Calculations on Al2 Pd4 Y1 Zr1 in P-6m2 with r²SCAN yield a unscreened plasma energy of free electrons of 4.48 eV, a least unscreened plasma energy over polarisations of 3.19 eV, a lowest plasmon of 13.31 eV, a plasmonic quality −ε1/ε2 at 633 nm of 0.01, a sunlight absorbed by an opaque piece of 42 % and a daylight through a 10 nm film of 40 %.